clean Ru(0001), reaction [C7H7N]H* + Hf(NMe2)4 → [C7H7N]Hf(NMe2)3* + HNMe2 (Hf(NMe2)4 = tetrakis(dimethylamido)hafnium) at a full inhibitor layer of p-toluidine (bound by toluidine → C7H8N* + ½ H2; 1.9 per nm²), 1.57 nm² supercell | rev-vdW-DF2//r2SCAN+rVV10 (remark: not checked against measurements) | transition-state energy relative to the separated reactants 0.19 eV | barrier height measured from the adsorbed state 0.90 eV | reaction energy from the separated reactants to the adsorbed products -0.29 eV | overall energy change of reaction from isolated reactants to isolated products -0.31 eV
native oxide of molybdenum, modeled as amorphous MoO₃ with 4.1 OH per nm², reaction Ru(EtCp)2 → C14H17Ru* + H* (by C-H scission; Ru(EtCp)2 = bis(ethylcyclopentadienyl)ruthenium) at a full inhibitor layer of acetic acid (bound by AcOH + OH* → C2H3O2* + H2O; 4.1 per nm²), 1.46 nm² supercell | rev-vdW-DF2//r2SCAN+rVV10 (remark: not checked against measurements; a structure isn't fully relaxed; one patch of a glass that a learned potential made; other bonds change too; the reference layer relaxed to a lower form) | transition-state energy relative to the separated reactants 0.26 eV | ΔETS, inhibited minus uninhibited surface, each at its best site 0.00 eV | reaction energy from the separated reactants to the adsorbed products 0.03 eV
bare W-terminated WC(0001), reaction HfCl4 → HfCl3* + Cl* at a full inhibitor layer of aniline (bound by aniline → C6H6N* + ½ H2; 3.4 per nm²), 0.88 nm² supercell | rev-vdW-DF2//r2SCAN+rVV10 (remark: not checked against measurements; the inhibitors move aside, over an unknown barrier; the layer has a lower form) | transition-state energy relative to the separated reactants 0.33 eV | barrier height measured from the adsorbed state 1.13 eV | reaction energy from the separated reactants to the adsorbed products -1.81 eV
α-cristobalite SiO₂(101) slab terminated by single silanols at a coverage of 4.9 nm⁻², reaction O-H* + Ru(tmm)(CO)3 → O-Ru(CO)3(tmm·H)* (Ru(tmm)(CO)3 = tricarbonyl(trimethylenemethane)ruthenium) at a full inhibitor layer of (dimethylamino)trimethylsilane (bound by SiMe3(NMe2) + H* → SiC3H9* + C2H7N; 2.5 per nm²), 1.63 nm² supercell | rev-vdW-DF2//r2SCAN+rVV10 (remark: not checked against measurements; from a constrained structure, not a true saddle) | transition-state energy relative to the separated reactants 2.02 eV | barrier height measured from the adsorbed state 2.42 eV | ΔETS, inhibited minus uninhibited surface, each at its best site 1.42 eV
clean W(110), reaction [C4H9S]* + HfCp(NMe2)3 → NMe2* + [C4H9S]Hf(C5H5)(NMe2)2 (HfCp(NMe2)3 = (cyclopentadienyl)tris(dimethylamido)hafnium) at a full inhibitor layer of butanethiol (bound by BuSH → C4H9S* + ½ H2; 6.1 per nm²), 1.48 nm² supercell | r2SCAN+rVV10 (remark: not checked against measurements; an inhibitor lifts off the surface, over an unknown barrier; from a constrained structure, not a true saddle) | transition-state energy relative to the separated reactants 8.26 eV | barrier height measured from the adsorbed state 8.79 eV
bare Cu(111), reaction HfCp2Me2 → Hf(C5H5)2Me* + Me* (HfCp2Me2 = bis(cyclopentadienyl)dimethylhafnium) at a full inhibitor layer of pyridine (bound by pyridine → C5H4N* + ½ H2; 4.7 per nm²), less one molecule per cell,, 1.48 nm² cell | optB88-vdW//r2SCAN+rVV10 (remark: not checked against measurements; from a constrained structure, not a true saddle; its electronic state is in doubt) | transition-state energy relative to the separated reactants 0.93 eV | barrier height measured from the adsorbed state 1.82 eV | ΔETS, inhibited minus uninhibited surface, each at its best site 1.02 eV
Si₀.₅Ge₀.₅(100)-(2×1):H (1 H per dimer atom), reaction Ge-H* + MoF6 → Ge-MoF5* + HF, 1.22 nm² supercell | HSE06-D3(BJ)//r2SCAN+rVV10 (remark: r2SCAN+rVV10 missed its lab check on barriers; a higher saddle may lie on the way; one random arrangement of the alloy; the path was followed in a higher electronic state) | transition-state energy relative to the separated reactants 0.84 eV
amorphous Al₂O₃ film surface with an areal OH density of 7.2/nm², reaction O-[C8H11O2Si]* + MoCl5 → O-MoCl4* + [C8H11O2Si]Cl at a full inhibitor layer of trimethoxy(phenyl)silane (bound by SiPh(OMe)3 + H* → SiC8H11O2* + CH4O; 1.8 per nm²), less one molecule per cell,, 1.11 nm² supercell | r2SCAN+rVV10 (remark: not checked against measurements; an unconfirmed saddle; one patch of a glass that a learned potential made; the slab has a lower form) | transition-state energy relative to the separated reactants -0.45 eV | barrier height measured from the adsorbed state 1.23 eV